Calculated properties

* trigonal Zr2Y3N4 (P-3m1): r2SCAN+rVV10 r2SCAN+rVV10 work of adhesion W_ad with Cu(001) 3.30 J m-2
* trigonal ZrY2N3 (P-3m1): r2SCAN+rVV10 r2SCAN+rVV10 work of adhesion W_ad with Cu(001) 2.10 J m-2